Simulation summary

a-SiO2 with an OH site density of 4.1 sites/nm², reaction [C2H3O2]* + MoOF4 → F* + [C2H3O2]MoOF3 at a full inhibitor layer of acetic acid (bound by AcOH + OH* → C2H3O2* + H2O; 3.4 per nm²), 1.45 nm² cell, gas at 10 Pa | transition-state theory on optB88-vdW//r2SCAN+rVV10 (remark: not checked against measurements; from a constrained structure, not a true saddle; one patch of a glass that a learned potential made; the slab has a lower form; with estimated vibrations) | Arrhenius activation energy Ea with the adsorbed state as initial state, T = 400 °C 0.68 eV | log10 of the first-order rate constant for reaction of the adsorbed species, in s⁻¹, at 400 °C 8.2 | log10 of the rate constant of the reverse reaction in s⁻¹ at 400 °C 7.0 | log10 of the fraction of impinging molecules that react at 400 °C -1.7
amorphous Si3N4 film surface with NH2 and NH site densities of 4.3 and 4.3 nm⁻², respectively, reaction N-H* + SiMe3(NHSiMe3) → N-SiMe3* + SiMe3(NH2) (SiMe3(NHSiMe3) = hexamethyldisilazane), 1.16 nm² cell, gas at 10 Pa | transition-state theory on optB88-vdW//r2SCAN+rVV10 (remark: r2SCAN+rVV10 missed its lab check on sticking probabilities; its edge-sharing tetrahedra may be unusually reactive; one patch of a glass that a learned potential made; the slab has a lower form) | Arrhenius activation energy Ea with the adsorbed state as initial state, T = 250 °C 1.63 eV | log10 of the first-order rate constant for reaction of the adsorbed species, in s⁻¹, at 250 °C -3.6 | log10 of the rate constant of the reverse reaction in s⁻¹ at 250 °C -5.5 | log10 of the fraction of impinging molecules that react at 250 °C -13.2